Formula & System & Functional & Remark & Energy of the transition state with respect to the separated reactants [eV] \\
\hline
a-SiO2 slab with 4.1 surface OH per nm² & reaction O-H* + AlMe2(OiPr) → O-AlMe(OiPr)* + CH4 (AlMe2(OiPr) = isopropoxodimethylaluminium), A = 1.45 nm² per cell & optB88-vdW//r2SCAN+rVV10 & r2SCAN+rVV10 missed its lab check on barriers; one patch of a glass that a learned potential made; the slab has a lower form & -1.14 \\